formula  space group  system  method  remark  result
RuCo2Ni  P-6m2  -  PBEsol  -  magnetic moment 0.81 Bohr magnetons per atom
Dy2IrNi  Fm-3m, cubic  under uniaxial strain of +1.5% in the [001] direction  PBEsol  doubtful: the cells may be in different spin or electronic states, so their differences needn't come from the stated change  density of electronic states g(E) within roughly 0.2 eV on either side of the Fermi level 3.200 states/eV per atom; average Fermi velocity 1.057 10⁵ m/s; spin polarization P close to the Fermi level -85.55 %; energy relative to the unstrained structure -29.59 meV atom⁻¹; uniaxial stress σ (positive in tension) 0.622 GPa
Ba2LuNi3O7  Pmmm, orthorhombic  -  r2SCAN  -  magnetic moment 0.38 Bohr magnetons per atom
potassium hexafluoromolybdate(III)  Fm-3m, cubic  pressure: 15 GPa  HSE06@PBE  -  max. atomic spin moment ms 2.419 μB